Formula, Space group, Case, Theory, Remark, Result
the reaction HCOOH* → HCOO* + H* on Ir(111) precovered with 1.9 (EtCp) per nm², -, 1.61 nm² cell, optB88-vdW//rev-vdW-DF2, the same calculation in rev-vdW-DF2 missed its lab check on clean surfaces' barriers; it binds differently on the clean surface; the clean surface's cell may differ in width, "energy of the transition state less that on the clean surface, both relative to the gas -0.10 eV"
MgAl2O4 spinel, Fd-3m, interstitial Ru, HSE06, a lower state may be missing; the guest may have taken a host atom's site; less sure for a partly filled d or f shell; the host's gap may be too narrow; this method missed its lab check, transition level above valence band (+4/+3) 1.33 eV; transition level below conduction band (+4/+3) 5.85 eV
GaN, -, "complex of a lithium interstitial defect and manganese at the gallium position (Li_i–Mn_Ga), charge +1, spin 2, about C1 symmetry, nucleus: Ga with 4 N at 1.93 to 1.96 Å, 3.01 Å from the atom with the most spin", PBEsol on HSE06 geometries, "the sign means little, as η is near 1", quadrupole coupling eQVzz/h of ⁶⁹Ga -7.29 MHz
clean (110) surface of tantalum, -, "C atom (in C2H5N; bonded to 2 H and N, and to 2 Ta of the surface) of reacted SiMe2(NMe2)2 (split into C4H12NSi (on Ta), C2H5N (on Ta) and H (on Ta)), adsorption density 0.81 nm⁻²", r2SCAN ΔSCF on r2SCAN+rVV10 geometries, not checked against measurements; other products may be lower, "core-level C 1s binding-energy shift (relative to C bonded to 3 H and N in gaseous SiMe2(NMe2)2, after adding the adsorbate-free surface's work function) -1.34 eV; initial-state part of the C 1s shift (relative to C bonded to 3 H and N in gaseous SiMe2(NMe2)2, after adding the adsorbate-free surface's work function) 2.00 eV; final-state (screening) part of the C 1s shift (relative to C bonded to 3 H and N in gaseous SiMe2(NMe2)2, after adding the adsorbate-free surface's work function) -3.34 eV"
Al3Ir, P63/mmc, "free-standing 0.56 nm diameter [10-10] nanowire, 12 atoms per repeat, as Al9Ir3", r²SCAN, partly reconstructed from the ideal cut, "density of states at the Fermi level (broadened, with the Fermi level inside its gap) 0.213 states/(eV atom)"
gas-phase dissociation RhCp(NCMe)⁻ → Rh(NCMe) + Cp⁻, -, NCMe: acetonitrile, ωB97M-V//ωB97X-D3(BJ), not checked against measurements; the ion may have a lower form, dissociation energy at 0 K 2.74 eV
(100) surface of HfF4 with one extra HfF4 unit, -, "reaction Hf* + F* + CH3OH(g) → Hf(OCH3)* + HF(g) at the added Hf atom (originally bonded to 6 F), A = 1.52 nm² per surface cell", r2SCAN+rVV10, not checked against measurements, reaction energy of the ligand's uptake -0.03 eV
"hexagonal SiC (4H, P6₃mc) containing 7.6×10²⁰ O atoms/cm³ in place of 1.56% of the Si atoms", -, "periodic array of neutral dopants, hexagonal site beside 4 C, at the undoped r2SCAN lattice, site symmetry m, no SOC", HSE06 on r2SCAN geometries, "not checked against measurements; another form is close in energy, and other methods may prefer it", computed mean energy of the lowest minority-spin impurity band in the gap (above the valence band edge) 2.24 eV; computed bottom of the lowest minority-spin impurity band in the gap (above the valence band edge) 2.06 eV; computed top of the lowest minority-spin impurity band in the gap (above the valence band edge) 2.32 eV; filling of the lowest minority-spin impurity band in the gap 0.0 %; share on O of the lowest minority-spin impurity band in the gap 9 %; share on O's neighbors of the lowest minority-spin impurity band in the gap 45 %